When CsCl-type RuAl(110) with 8.0 O atoms/nm², randomly deposited and annealed (mean of 2 samples, 101 Å² surface cell) is calculated with r²SCAN, the avg. Al-O bond length, deposit–substrate is 1.79 Å and the avg. Ru-O bond length, deposit–substrate is 2.09 Å.
When an O atom (neighbours Zn at 1.88 Å (which has 4 O), Zn at 1.99 Å (4 O), Zn at 2.03 Å (4 O), Zn at 2.09 Å (4 O); 3.8 Å from the defect) at an O vacancy (charge 0; the missing O was bonded to 2 Ga and 2 Zn; nearest metals Ga at 1.4 Å, Ga at 1.6 Å, Zn at 2.1 Å, Zn at 2.5 Å and Zn at 3.3 Å) in a-InGaZnO (In:Ga:Zn = 1:3:6) is calculated with r2SCAN with a full core hole (remark: such values missed their lab check; a learned potential made the glass), the change in oxygen K-edge X-ray absorption onset energy from that of the same atom without the defect is 0.02 eV and the shift of the intensity-weighted mean energy of the O K-edge absorption vs. the same atom with the defect absent is 0.14 eV.
When the reaction MoCl5 → MoCl4* + Cl* at a full inhibitor layer of diethyl disulfide (bound by Et2S2 → 2 C2H5S*; 2.6 per nm²), less one molecule per cell, on bare Mo(110) (1.54 nm² cell) is calculated with r2SCAN+rVV10 (remark: an unconfirmed saddle; the inhibitors move aside, over an unknown barrier), the net Bader charge of the reacting Cl atom at the TS is -0.64 e.
When MoCl5 adsorbed on a full inhibitor layer of phenylphosphonic acid (bound by PhPO3H2 + OH* → PC6H6O3* + H2O; 3.4 per nm²), less one molecule per cell, on a-SiO$_2$ (4.1 OH/nm²) (1.45 nm² cell) is calculated with transition-state theory on HSE06-D3(BJ)//r2SCAN+rVV10 (remark: not checked against measurements; one patch of a glass that a learned potential made; the slab has a lower form; with estimated vibrations), the activation energy for molecular desorption from the Arrhenius equation at 400 °C is 1.91 eV, the log10 of the molecular desorption rate constant in s⁻¹ at 250 °C is -0.8, the log10 of the molecular desorption rate constant in s⁻¹ at 400 °C is 3.3 and the log10 of the molecular desorption rate constant in s⁻¹ at 550 °C is 5.9.
We ran rev-vdW-DF2 on the band of the symmetric B-H stretch of BH2 bonded to Ge and Si (one mode per cell) at the reacting site after the step BH3(g) → BH2* + H* (at the two atoms of one dimer (bare Si and bare Ge)) on Si(001)-(2×1) slab with the remaining surface sites passivated by hydrogen (2.4 nm² cell) (remark: the product may have lower forms) and found that its average length of the stretching bonds is 1.211 Å.
We ran HSE06+D3(BJ)//r2SCAN+rVV10 on a single Al adatom on 4H-SiC(0001), with one H on each top Si atom (unreacted with the surface) (remark: the same calculation in r2SCAN+rVV10 missed its lab check) and found that its E$_{bind}$ vs. free atom (> 0 if bound) is 0.55 eV.
When an O atom (bonded to 2 In, 1 Ga and 1 Zn; 3.85 Å from the defect) at interstitial H (charge -1; as a hydroxyl; nearest metals Ga at 2.4 Å, In at 2.5 Å, Ga at 2.8 Å, Ga at 2.9 Å and In at 3.0 Å) in amorphous In-Ga-Zn oxide (In:Ga:Zn = 1:2:1) is calculated with LAK on r2SCAN geometries (remark: such values missed their lab check; a learned potential made the glass; it may ionize in a larger cell; metals trap two of the electrons, and in HSE06 such forms are almost never as stable as charge +1; includes a lasting rearrangement of the glass), the ¹⁷O quadrupolar coupling constant C_Q is -1.91 MHz.
We ran r2SCAN+rVV10 on the ligand transfer O* + NbF5 → O-NbF4* + F*, which hands F to a top Cu atom (originally bonded to 1 O) on bare Cu$_2$O(111) surface (1.24 nm² cell) (remark: not checked against measurements) and found that its energy of the product relative to the separated reactants is -1.23 eV.
We ran HSE06 on a Si dangling bond (backed by two O and one Si) with added Cl near the interface of SiO2 on Si(110) (1.4 Å into the amorphous SiO2 from interface 1) (remark: one site in one model; the site was built around H, so may be tight; a lower structure may be missing; not checked against measurements) and found that its passivation reaction energy ΔE$_r$ (products minus reactants, Cl$_2$ molecules as the atom reservoir, E$_F$ at mid-gap of Si) is -2.69 eV and its passivation reaction energy ΔE$_r$ (products minus reactants, HCl source, 1/2 H$_2$ by-product, E$_F$ at mid-gap of Si) is -1.71 eV.
We ran HISS on a hafnium vacancy in monoclinic HfO$_2$ (net spin 1 μB at charge -1 and 0 μB at charge -2, in a metastable form at charge -2) (remark: one charge is never the lowest (negative U); one vibration describes it poorly; the host also self-traps holes; such barriers missed their lab check, and real ones can be far lower) and found that its activation barrier for capture of a hole at charge -2, Marcus model is 0.12 eV.
When an O atom (neighbours In at 2.10 Å (which has 5 O), Zn at 2.14 Å (4 O), In at 2.16 Å (5 O), In at 2.20 Å (6 O); 2.87 Å from the defect) at an O vacancy holding one H (charge +1; as H on metal; the missing O was bonded to 2 In and 2 Zn; nearest metals In at 2.1 Å, Zn at 2.2 Å, In at 2.5 Å, Zn at 2.7 Å and Zn at 2.7 Å) in amorphous In-Zn oxide (In:Zn = 1:3) is calculated with r²SCAN (remark: not checked against measurements; a learned potential made the glass; without the cell's charged background, about 0.2 eV higher per unit of positive charge; with the core hole its sign may differ), the initial-state O 1s binding energy relative to the average for oxygen in the defect-free film is 0.29 eV and the defect-induced initial-state shift in the O 1s binding energy of the same atom is 0.27 eV.
We ran PBE0-D3(BJ) on gaseous Rh(allyl)(CO)2 and found that its smallest Rh-C interatomic distance, central atom to ligand is 1.874 Å, its max. Rh-C bond length (central atom to ligand) is 2.178 Å, its IAO charge on the central Rh is 0.37 e and its Bader charge of the central Rh atom is 0.41 e.
We ran PBE0-D3(BJ)/SMD//B3LYP-D4 with 12 explicit outer waters on [SbCl$_2$(OH)(H$_2$O)] = [SbCl$_2$(OH)$_2$]⁻ + H⁺ in aqueous solution (remark: the same calculation in ωB97M-V/SMD missed its lab check; the method's mean absolute error on like measurements is 2.2 log units) and found that its dissociation constant (pKa, 25 °C) is 0.9.
We ran r2SCAN-D4/SMD//B3LYP-D4 with no outer waters on the aqueous conversion of [GaCl3(H2O)] (tetrahedral, singlet) to [GaCl3(H2O)3] (octahedral, singlet) (balanced by liquid water) (remark: not checked against measurements) and found that its standard free energy change ΔG° at 25 °C is 18.7 kJ/mol.
When substitutional lanthanum in diamond (C) is calculated with r2SCAN with HSE06 band edges (remark: this method missed its lab check), the lower end of the stable charge-state range is -1 e.
We ran PBEsol on w-GaN with 12.5% Zr and 4.17% compensating vacancies on the cation sublattice (stress-free, one quasi-random Ga40Zr6N48 cell) (remark: not checked against measurements) and found that its kt2 (electromechanical coupling) is 5.9 %.
When a surface Cu atom (bonded to 9 Cu, and to F of the adsorbate; level with the adsorbate-free surface's top heavy atom; one of 6 alike) beside reacted NF3 (split into FN (on Cu) and 2 × F (on Cu)) on bare Cu(111) slab (coverage 1.14 per nm²) is calculated with r2SCAN+rVV10 (remark: other products may be lower), the smallest bonded Cu–Cu distance is 2.46 Å, the longest Cu–Cu bond length is 2.62 Å and the Cu–F bond length to the adsorbate is 2.03 Å.
When the gas-phase dissociative electron attachment e⁻ + InMe2(OCH2CF3) → InMe2⁻ + OCH2CF3 is calculated with r2SCAN-D4//ωB97X-D3(BJ) (remark: not checked against measurements), the 0 K thermochemical threshold energy is 2.34 eV.
When gaseous MoCl3Br (name: bromotrichloromolybdenum) is calculated with ωB97M-V//ωB97X-D3(BJ), the weight of Mo-centered 4d orbitals in the vertical-ionization hole orbital is 59 %, the weight of Cl-centered 3p orbitals in the vertical-ionization hole orbital is 27 %, the weight of Br-centered 4p orbitals in the vertical-ionization hole orbital is 11 % and the RMS radius of the vertically ionized orbital is 1.8 Å.
We ran r2SCAN+rVV10 on Cu substituting for Pd in freestanding pentagonal-structured monolayer PdSe$_2$ (remark: such values missed their lab check) and found that its donor level (0/+) above E$_v$ is 0.12 eV, its donor level (0/+) below E$_c$ is 1.49 eV, its CTL (+1/0) w.r.t. vacuum is -5.49 eV, its acceptor level (-/0) above E$_v$ is 1.68 eV, its acceptor level (-/0) below E$_c$ is -0.07 eV and its CTL (0/-1) w.r.t. vacuum is -3.93 eV.
When a Zn atom (bonded to 5 O; 2.47 Å from the defect) at interstitial H (charge -1; as a hydroxyl; nearest metals Zn at 2.5 Å, Ga at 2.5 Å, In at 2.7 Å, In at 2.8 Å and Ga at 3.0 Å) in amorphous In-Ga-Zn oxide (In:Ga:Zn = 3:2:1) is calculated with HSE06 on r2SCAN geometries (remark: such values missed their lab check; a learned potential made the glass; metals trap two of the electrons, and in HSE06 such forms are almost never as stable as charge +1), the ⁶⁷Zn NQCC (C_Q) is -16.8 MHz.
We ran PBEsol on a free-standing 0.44 nm diameter [111] nanowire of Pt (space group Fm-3m) (7 atoms per repeat, 300 K, current along the wire) (remark: not checked against measurements) and found that its ballistic conductance is 2.20 G₀, its ballistic conductance per unit area is 1.10 ×10¹⁵ S/m², its Sharvin conductance per unit area relative to the bulk value is 0.522, its conductivity relative to bulk at the same constant relaxation time is 0.368 and its G↑/(G↑ + G↓) in the ballistic limit (↑ = majority spin) is 68 %.
When the band of the wag of CH2 bonded to C and S (mixed with the rock of CH3 bonded to C; one mode per cell) at the reacting site after the step EtSH → SEt* + H* (EtSH dissociates at a bond to H) on bare ruthenium (0001) substrate (1.0 nm² cell) is calculated with rev-vdW-DF2 (remark: not checked against measurements; the product may have lower forms), the out-of-plane IR intensity per cell is 11 km/mol.
When trigonal Ni$_2$Ga$_3$ (space group P$\bar{3}$m1, no. 164) is calculated with PBEsol (remark: not checked against measurements), the electron-phonon interaction constant lambda is 0.179, the a-axis transport EPC constant is 0.199, the transport electron-phonon coupling constant λ$_{tr}$ along c is 0.177 and the ω$_{log}$ is 18.3 meV.
When the gas-phase dissociative electron attachment e⁻ + Nb(vinyl)Cl4 → NbCl4 + C2H3⁻ is calculated with PBE0-D3(BJ)//ωB97X-D3(BJ) (remark: not checked against measurements), the 0 K thermochemical threshold energy is 1.45 eV.
We ran PBE0-D3(BJ)//ωB97X-D3(BJ) on the gas-phase ion-pair formation e⁻ + InH3(NMe3) → InH3⁻ + NMe3⁺ + e⁻ (remark: not checked against measurements) and found that its 0 K thermochemical threshold energy is 7.86 eV.
We ran r2SCAN-D4//ωB97X-D3(BJ) on the gas-phase abstraction MoH2Cp2 + OH → MoHCp2 + H2O (remark: the same calculation in ωB97M-V missed its lab check on activation energies) and found that its doublet TS enthalpy relative to isolated reactants (T = 298 K) is -36.5 kJ/mol.
We ran r2SCAN-D4//ωB97X-D3(BJ) on the gas-phase electron-impact dissociative ionization C$_3$H$_6$ + e⁻ → H⁺ + CH$_3$CCH$_2$ + 2e⁻ (parent molecule: propene) and found that its 0 K thermochemical threshold energy is 17.91 eV.
We ran PBEsol on the fcc Ag Σ11[1$\bar{1}$0](441)/($\bar{2}$$\bar{2}$5) ATGB (remark: the same calculation in r2SCAN missed its lab check; a lower structure may exist; may depend on the cell's size) and found that its GB energy is 0.505 J/m^2.
We ran r2SCAN-D4/SMD//B3LYP-D4 on the aqueous cleavage of the Al-O bond of Al(OH)2(H2O)-OSi(OH)3 (a cluster model of a silicate of Al) by HF2⁻ with NH4⁺ (3 further explicit waters, etchant at 1 mol/L, its parts already together, a path on which the metal first binds the new group) (remark: this method missed its lab check; the change with temperature is unreliable; the metal has fewer neighbors than in many solids, so may react far more easily than its film; the metal may hold too few waters; ωB97M-V's barriers on metals are below measured ones; forms with a further bridge, which can be much lower, were left out) and found that its log10 of the per-bond transition state theory rate in s⁻¹ at 80 °C with 1 M preformed etchant complex is 5.8.
When ruthenium replacing niobium in ferroelectric LiNbO$_3$ is calculated with HSE06 (remark: less sure for a partly filled d or f shell; the host's gap is unsure), the acceptor level (-/0) above E$_v$ is 2.93 eV, the acceptor level (-/0) below E$_c$ is 2.30 eV, the double acceptor level (2-/-) above E$_v$ is 3.41 eV, the double acceptor level (2-/-) below E$_c$ is 1.82 eV, the triple acceptor level (3-/2-) above E$_v$ is 4.06 eV and the triple acceptor level (3-/2-) below E$_c$ is 1.17 eV.
When the gas-phase dissociative electron attachment e⁻ + GeEt2Cl2 → GeEtCl2 + C2H5⁻ is calculated with ωB97M-V//ωB97X-D3(BJ) (remark: not checked against measurements), the 0 K thermochemical threshold energy is 3.45 eV.